First-principles data

(101)-oriented alpha-cristobalite SiO2 with a silanol number of 4.9 OH/nm2 (all single silanols), reaction O-BCl2* + H2O2 → O-BCl(OOH)* + HCl (co-reactant's ligand exchange; following O-H* + BCl3 → O-BCl2* + HCl; the grafted B is bonded to one O of the surface), 1.63 nm² cell by RPBE//r2SCAN+rVV10 (remark: r2SCAN+rVV10 missed its lab check on barriers) → activation energy from the adsorbed state 0.32 eV, energy of the transition state with respect to the infinitely separated reactants 0.18 eV, reverse barrier from the adsorbed products 0.66 eV, overall ΔE‡ including the desorption step (greatest rise from any state to any that follows it) 0.32 eV